Calculated properties

When tetragonal Ni₅PdPt₄ (P4/mmm) is calculated with EAM (force field), the lowest zone-center optical phonon frequency (negative if imaginary) is 40.65 cm⁻¹.

When the (100) surface plane of tetragonal Ba₂O (P4/nmm) (film 10.1 angstroms in thickness) is calculated with DFT (r2SCAN), the computed band gap is 0.0 eV.